We ran MACE-MPA-0 (machine-learned potential) on the (010) surface plane of orthorhombic Mn2TaB4 [Immm, orthorhombic] (4.7 Å film) and found that its surface energy is 3.11 J/m2.
When the (100) surface plane of monoclinic MgBa5 [C2/m, monoclinic] (20.5 Å film) is calculated with DFT-r2SCAN, the mean distance to the nearest neighbour is 3.842 Å, the distance between the film's outermost nuclei is 18.48 Å and the shortest distance between two atoms is 3.678 Å.
We ran DFT-PBEsol on S substituting for Br (next to 3 Pb) in a sheet of CaPb2Br6 (1 in 18) and found that its theoretical widest gap near the Fermi level is 2.576 eV and its theoretical gap between filled and empty levels is 0.257 eV.
We ran DFT (LDA) on the (0001) surface plane of rhombohedral gallium(III) antimonide [R-3m, rhombohedral] (14.2 Å film) and found that its density of states within about 0.2 eV of the Fermi level is 0.637 states/eV per atom.
When the (110) surface plane of tetragonal Fe4VTi3 [P4/mmm, tetragonal] (4.1 Å film) is calculated with DFT-PBEsol (remark: doubtful), the net moment is 0.08 μB/atom.
We ran r2SCAN+rVV10 on a two-dimensional (2D) nanosheet of monoclinic Bi2Sb4S4Te5 [Cm, monoclinic] (2 layers) and found that its mean electron mass is 0.14 m_e.
We ran DFT-HSE06 on Ru replacing Mg in akimotoite (magnesium metasilicate) [R-3, rhombohedral] (1 in 14) and found that its substitution energy is 5.36 eV.
We ran DFT-PBEsol on Bi substituting for Si (next to 1 Rh, 1 Si and 7 Y) in Y3RhSi3 [P-1] (1 in 12) and found that its substitution energy is 0.74 eV.
We ran DFT-r2SCAN on Cd substituting for Ga (site 5 of 6) in InGa6As6Sb [Cm] (1 in 18) and found that its lattice constant a is 7.111 Å, its lattice constant b is 4.107 Å, its lattice constant c is 23.72 Å, its mean distance from the doped site to its 4 nearest neighbours is 2.607 Å and its change in volume per atom is 0.753 %.
We ran DFT-r2SCAN on Te replacing P (9-fold site) in hexagonal Ni12Ca2P7 [P-6, hexagonal] (1 in 14) and found that its substitution energy is 1.83 eV.
We ran DFT-r2SCAN on V substituting for Si in B20 NiSi [P213] (1 in 16) and found that its lattice constant a is 4.479 Å, its mean distance from the doped site to its 7 nearest neighbours is 2.582 Å and its change in volume per atom is 0.906 %.
When the (001) surface plane of tetragonal WTa2C3 [I4/mmm, tetragonal] (19.8 Å film) is calculated with TM, the theoretical band gap is 0.00 eV.